DFT results

A B atom (bonded to 3 H, and to Si and 2 Ni of the surface) of intact adsorbed BH3 on clean NiSi(010) (Pnma setting, b the shortest axis) (surface coverage 0.89 nm⁻²) was studied in RPBE ΔSCF on r2SCAN+rVV10 geometries (remark: not checked against measurements; the thin slab distorts; the surface is metastable, as it has a lower form), where its EB(B 1s) + Φ(adsorbate-free surface) − EB(B 1s of B bonded to 3 H in gas-phase BH₃) equals -4.65 eV. The etch step *ZrF + HF(g) → *ZrF-F + H (on 1 O), where F is shared with Zr (HF splitting its H-F bond; once the site has reacted with 1 HF) on ZrO₂(001) (monoclinic, clean surface) (1.07 nm² supercell) was studied in r2SCAN+rVV10 (remark: the surface is metastable, as it has a lower form), where its vibrational zero-point correction to ΔE_ads of the unreacted molecule equals 0.05 eV and its zero-point term in the energy of reaction, referenced to the separated reactants equals 0.12 eV. An O atom (bonded to 3 In and 1 Zn at 2.13 to 2.23 Å) in amorphous ternary oxide containing indium and zinc in a mole ratio of 2 to 1 (defect-free, melt-quenched sample 8) was studied in r2SCAN with semicore states (remark: such values missed their lab check; a learned potential made the glass), where its NQCC C_Q for ¹⁷O equals -1.68 MHz. Within DFT (PBEsol), interfacial diffusion of H at the Cu(111)/α-quartz SiO₂(0001) coincidence interface with O termination (surface cell ratio 4:1, misorientation 0°, ε1 = 2.8% and ε2 = 2.8% in SiO₂) (remark: the same calculation in r2SCAN missed its lab check; an idealized interface) is found to have a ΔE_seg (reference: most stable solute site in bulk Cu, negative = segregation favored) of -1.17 eV. Within LAK on r2SCAN geometries, an O atom (bonded to 1 In and 2 Ga; 3.00 Å from the defect) at an O vacancy with one H 2.9 Å away (charge -1; as H on metal; the missing O was bonded to 1 Ga and 2 Zn; the metals nearest to the vacant site are Ga at 1.5 Å, Zn at 1.7 Å, Zn at 1.8 Å, Zn at 2.7 Å and Ga at 3.3 Å) in amorphous indium gallium zinc oxide with an atomic ratio of In:Ga:Zn = 1:3:6 (remark: such values missed their lab check; a learned potential made the glass; metals trap two of the electrons, and in HSE06 such forms are almost never as stable as charge +1) is found to have a NQCC C_Q for ¹⁷O of 4.62 MHz. Within HSE06 hybrid DFT, an interstitial Fe atom in wurtzite GaN (space group #186) (net spin moment: 4 μB for charge +2, 3 μB for charge +1) (remark: from an extrapolated curve; such barriers missed their lab check, and real ones can be far lower) is found to have a classical thermal barrier for hole capture from the 1D configuration-coordinate model, starting charge state +1 of 0.68 eV. the Mn-doped Σ3 (112)[1-10] symmetric tilt grain boundary of fcc Rh (substitutional solute on the Rh site, 1.41 atoms nm⁻²) was studied in DFT-LDA (remark: the solute's site lies off the boundary plane), where its magnetic moment of the Mn impurity equals 2.73 μB. Within ωB97M-V//ωB97X-D3(BJ), the reactant complex of the gas-phase ligand exchange Ti(N(CH3)2)3Cp + AlH3 → TiH(N(CH3)2)3 + AlH2Cp (multiplicity: singlet) (remark: not checked against measurements) is found to have a H(298 K) − ΣH(free reactants, 298 K) of -126.9 kJ/mol. The reaction Hf(HCOO)2* + 2 F* → Hf vacancy + HfF2(HCOO)2(g) at a top Hf atom (originally bonded to 6 F; already out on the surface, 6.3 Å from its lattice site) on fluorinated monoclinic HfO2(-111), with 18.3 F per nm² (in a rebuilt form of the surface, 1.31 nm² cell) was studied in rev-vdW-DF2//r2SCAN+rVV10 (remark: not checked against measurements; includes a rearrangement of the surface; the surface has many rebuilt forms, and lower ones may exist; the surface is metastable, as it has a lower form), where its E_des(etch product) equals 2.78 eV. An In atom (bonded to 3 C, and to 3 Cu of the surface) of intact adsorbed (3-dimethylaminopropyl)dimethylindium on bare Cu(111) (coverage 1.14 per nm²) was studied in r2SCAN on r2SCAN+rVV10 geometries (remark: partly dissociated, with a bond stretched by over 18%; at best metastable, as a reacted form is lower), where its Bader charge on In in the ground state equals 1.02 e, its Bader charge on core-ionised In, counting the hole's positive charge equals 1.17 e and its adsorbate's uptake of Bader electrons in response to core ionisation (overstates the charge transfer) equals 0.76. Within r2SCAN on r2SCAN+rVV10 geometries, intact adsorbed BCl3 on a-Si₃N₄ with 4.3 F/nm² and 4.3 NH/nm² (surface coverage 0.86 nm⁻²) (remark: one small patch, and a learned potential made the glass; the surface is metastable, as it has a lower form) is found to have a vacuum level with the adsorbate relative to that of the adsorbate-free surface of 1.40 eV. The recoil ejection of In from the surface of bare bixbyite In2O3(111) (kick 25° from the outward normal at a random open azimuth to the In atom, which has 5 In-O bonds to the surface and lies 0.87 Å below the highest atom, 1.78 nm² cell at 0 K) was studied in r2SCAN molecular dynamics (remark: not checked against measurements), where its estimated asymptotic outward kinetic energy of In for an initial recoil energy of 18.75 eV equals 1.99 eV. Within LAK on r2SCAN geometries, an O atom (bonded to 1 In and 2 Zn; 2.63 Å from the defect) at interstitial H (charge -1; as a hydroxyl; nearest metals Zn at 2.6 Å, Zn at 2.6 Å, In at 2.7 Å, In at 2.7 Å and Zn at 3.0 Å) in amorphous In-Zn oxide (In:Zn = 1:1) (remark: such values missed their lab check; a learned potential made the glass; it may ionize in a larger cell; metals trap two of the electrons, and in HSE06 such forms are almost never as stable as charge +1; includes a lasting rearrangement of the glass) is found to have a NQCC C_Q for ¹⁷O of 4.23 MHz. Within r2SCAN+rVV10, a free-standing (100) film of 6 cation layers cut from polar orthorhombic (Pca21) Hf0.5Zr0.5O2 (polar axis c, Hf and Zr in alternate planes, 1×2 cell, bare, doped with 1 Ge for Hf per 51 Å² cell, dopants in the middle layers) (remark: not checked against measurements; includes the doped film's leaving its phase) is found to have a layer-resolved mean bond-vector change on doping, cation layer 1 from the higher-E_vac face of the pristine film of 0.19 Å, a layer-resolved mean bond-vector change on doping, cation layer 2 from the higher-E_vac face of the pristine film of 0.27 Å, a layer-resolved mean bond-vector change on doping, cation layer 3 from the higher-E_vac face of the pristine film of 0.34 Å, a layer-resolved mean bond-vector change on doping, cation layer 4 from the higher-E_vac face of the pristine film of 0.46 Å, a layer-resolved mean bond-vector change on doping, cation layer 5 from the higher-E_vac face of the pristine film of 0.48 Å and a layer-resolved mean bond-vector change on doping, cation layer 6 from the higher-E_vac face of the pristine film of 0.29 Å. Within r2SCAN meta-GGA, an extra Ir atom in borophosphosilicate glass with 3 B and 2 P per 14 Si (charge state +3, EF at midgap, averaged over the lowest-energy site of each cell) (remark: not checked against measurements; the glass is a bond-switching model) is found to have a solution energy with respect to elemental bulk Ir of 10.37 eV and a formation energy with μ_Ir set to the energy of an isolated Ir atom of 3.27 eV. AlAs (space group F-43m) (in uniaxial strain normal to (111), lateral lattice held) was studied in DFT (PBEsol), where its true tensile stress at 1.2% strain equals 1.65 GPa, its true tensile stress at 3% strain equals 4.03 GPa, its true tensile stress at 6% strain equals 7.52 GPa, its true tensile stress at 9% strain equals 10.4 GPa, its true tensile stress at 12% strain equals 12.5 GPa and its true tensile stress at 15% strain equals 13.8 GPa. A C atom (in C10H25HfN2O; bonded to 3 H and N; C-N 1.44 Å) of the adsorbed product of the step O-Hf(NEtMe)3* + tBuOH → O-Hf(NEtMe)2(OtBu)* + HNEtMe (earlier: Hf(NEtMe)4 binds at O-H and loses NEtMe as HNEtMe) on α-cristobalite SiO₂(101) with 4.9 Q³ silanols/nm² (surface coverage 0.61 nm⁻²) was studied in r2SCAN ΔSCF on r2SCAN+rVV10 geometries (remark: not checked against measurements; the product may have lower forms), where its C 1s CLS referenced to C bonded to 3 H and N in free Hf(NMeEt)4, average of 4 like atoms equals -0.17 eV, its initial-state component of the C 1s core-level shift (CLS) with respect to C bonded to 3 H and N in the free Hf(NEtMe)4 molecule, averaged over the 4 such atoms equals 0.21 eV and its ΔEFS(C 1s) vs. ⟨C(3 H, N)⟩ over 4 atoms in Hf(NEtMe)4(g) equals -0.38 eV. the reaction Ni(CH2CHCH2)(Cp)* → Ni(Cp)* + CH2CHCH2* on Ni-terminated δ-Ni2Si(100) (axes b < a < c) precovered with 4.8 I per nm² (1.05 nm² surface supercell) was studied in harmonic transition-state theory on optB88-vdW//rev-vdW-DF2 (remark: the same calculation in rev-vdW-DF2 missed its lab check on clean surfaces' barriers; a lower path may have been missed; DFT didn't follow the whole path; may be too fast, as any rise to the separated fragments isn't counted), where its log10 k_fwd (s⁻¹) at 200 °C equals -0.4, its log10 k_fwd (s⁻¹) at 300 °C equals 1.8, its log10 k_fwd (s⁻¹) at 400 °C equals 3.3 and its common logarithm of the reaction probability per surface collision from the gas phase at 300 °C, layer blocking not included equals -7.1. Interstitial Ni atom at an edge-type threading dislocation (a-type) in hexagonal SiC (space group #186) (polytype 4H, 1/3⟨11-20⟩(1-100) slip system, ξ = [0001], minimum-energy core among those found, linear defect density of 1 per 10.1 Å) was studied in HSE06 on r2SCAN geometries (remark: the same calculation in r2SCAN missed its lab check in Si; the clean core has a lower form, which was corrected for; may not be converged with the cell's size; a better reconstructed core would probably bind less), where its Eb to the dislocation (Eb > 0 attractive), EF − E_VBM = 0.97 eV equals 6.37 eV and its Eb to the dislocation (Eb > 0 attractive), EF − E_VBM = 1.89 eV equals 6.64 eV. interstitial O atom in the vicinity of the a-HfO₂/a-InGaZnO₄ interface (amorphous InGaZnO₄ side of interface no. 1, distance 1.6 Å, bonding environment (1 In, 1 O, 1 Zn) for q = 0 and (1 Hf, 1 In, 1 Zn) for q = -2) was studied in HISS (remark: one site in one model; a metastable level in HSE06; includes a wider rearrangement of the stack; not converged with the cell's size; the same calculation in HSE06 missed its lab check), where its (-1/-2) charge transition level above the VBM of amorphous InGaZnO₄ equals 1.76 eV. The etch step (*Si)SiF3 + Br(g) → *Si• + SiBrF3(g) (Br• breaking the last Si-Si back bond; once the site has reacted with 2 F2) on Si(110), with one F on each top Si atom (1.25 nm² cell) was studied in HSE06-D3(BJ)//r2SCAN+rVV10 with a ωB97M-V cluster correction (remark: r2SCAN+rVV10 missed its lab check on barriers; a lower path may exist; semilocal DFT tends to lower or remove radicals' barriers; without the halogen atom's spin-orbit coupling), where its energy of the TS referenced to the separated reactants equals 0.58 eV. Within ωB97M-V//ωB97X-D3(BJ), the metathesis reaction Hf(C₂H₅)₂F₂ + Zn(C₂H₅)₂ → Hf(C₂H₅)₃F + Zn(C₂H₅)F in the gas phase (remark: not checked against measurements) is found to have an enthalpy of reaction at 298 K of 121.9 kJ/mol, a ΔGr at 1 bar and 100 °C of 126.9 kJ/mol, a ΔGr at 1 bar and 200 °C of 127.8 kJ/mol, a ΔGr at 1 bar and 300 °C of 128.7 kJ/mol and a ΔGr at 1 bar and 400 °C of 129.4 kJ/mol. Within PBEsol at r2SCAN's lattice, a vacancy of B next to interstitial H in BN (space group F-43m) (charge -1, C1 but nearly C3v symmetry, local vibrational mode: the 2nd highest of 2, a bend or wag of H across its bond to N) (remark: may lie within the host's longitudinal optical band) is found to have a vibrational frequency in the harmonic approximation of 1266 cm-1. An O atom (bonded to 1 In and 2 Ga at 1.86 to 2.30 Å) in amorphous indium gallium zinc oxide with an atomic ratio of In:Ga:Zn = 2:3:1 (defect-free, melt-quenched sample 5) was studied in r2SCAN with semicore states (remark: such values missed their lab check; a learned potential made the glass), where its NQCC C_Q for ¹⁷O equals 5.84 MHz. Ag (space group Fm-3m) (in shear on (001) along [110], other stresses relaxed) was studied in RPBE (remark: the same calculation in r2SCAN missed its lab check; in r2SCAN an instability sets in before the peak), where its ideal shear strength τ_max (first peak of true stress vs. strain) equals 3.76 GPa. Si₂Cl₆ adsorbate on the Si-terminated (011) surface of IrSi (axis setting b < a < c) precovered with 10.2 P atoms per nm² (1.57 nm² surface supercell) was studied in r2SCAN+rVV10//rev-vdW-DF2 (remark: the same calculation in rev-vdW-DF2 missed its lab check on clean surfaces), where its adsorption energy E_ads (negative = bound) equals -0.61 eV and its ΔΔE_ads vs. clean surface (positive = weaker binding) equals 0.05 eV. diffusion of the pair of substitutional Cu and a vacancy on Al sites along the Σ5 (210)[001] symmetric tilt grain boundary in L12 Al3Sc was studied in RPBE (remark: not checked against measurements), where its activation energy for migration along [001] equals 0.73 eV, its activation energy for migration along [1-20] equals 1.27 eV, its lowest-direction migration energy relative to bulk equals -0.27 eV and its migration barrier in the easiest direction minus the bulk's, plus the segregation energy equals -1.57 eV. An ordered monolayer of the carboxylic acid C7HF5O2 (R-COOH → RCOO* + ½ H2, R = pentafluorophenyl) on bare Ru(0001) (3.17 molecules per nm², 2 per cell) was studied in BEEF-vdW on rev-vdW-DF2 geometries (remark: not checked against measurements), where its ΔE_rxn per molecule (vs uncoated surface + gas, negative if favourable) equals -1.47 eV and its bare-substrate work function equals 5.24 eV. Within LAK on r2SCAN geometries, a Zn atom (bonded to 4 O; 3.61 Å from the defect) at an O vacancy holding two H (charge 0; as two H on metals; the missing O was bonded to 1 In and 3 Zn; nearest metals Zn at 1.9 Å, Zn at 2.0 Å, In at 2.1 Å, Zn at 2.7 Å and Zn at 2.9 Å) in amorphous ternary oxide containing indium and zinc in a mole ratio of 1 to 2 (remark: such values missed their lab check; a learned potential made the glass) is found to have a C_Q (e²qQ/h) of ⁶⁷Zn of -8.9 MHz. the reaction Si3H8* → SiH3SiH2* + SiH3* on Si-terminated CoSi2(111) precovered with 0.7 iPr-dad per nm² (1.49 nm² cell, iPr-dad: 1,4-diisopropyl-1,4-diazabutadiene) was studied in rev-vdW-DF2 (remark: this method missed its lab check on clean surfaces' barriers), where its activation barrier relative to the adsorbed reactant equals 0.82 eV, its reverse Ea relative to isolated adsorbed products equals 2.35 eV and its transition-state energy referenced to the vapour-phase reactant equals 0.14 eV. Within r2SCAN+rVV10//rev-vdW-DF2, the reaction SiHCl3* → SiCl3* + H* on Si-terminated Mo3Si(110) precovered with 16.3 O per nm² (1.35 nm² cell) (remark: the same calculation in rev-vdW-DF2 missed its lab check on clean surfaces' barriers; the surface itself rearranges; the layer rearranges into a lower form than its reference; counts from the reactant's rearranged layer; the top may be too high, as its layer is in a higher form than the reactant's; the search may have missed a lower arrangement of the layer; may include a further rebuilding of the surface; only an estimate, as no saddle converged) is found to have an activation barrier relative to the adsorbed reactant of 1.16 eV. Within r2SCAN+rVV10//rev-vdW-DF2, the splitting of surface-bound WOF₄ into adsorbed WOF₃ and one fluorine adatom on the silicon-terminated (112) face of tetragonal WSi₂ precovered with 5.6 iodine atoms per square nanometer (1.24 nm² surface supercell) (remark: the same calculation in rev-vdW-DF2 missed its lab check on clean surfaces' barriers; the layer has a lower arrangement that the search missed; the surface itself rearranges; the layer rearranges into a higher form than its reference, and a lower one may exist; may include a further rebuilding of the surface; it binds differently on the clean surface; the clean surface's value is doubtful) is found to have a ΔΔE_TS (covered − clean, each vs. gas phase) of 1.36 eV.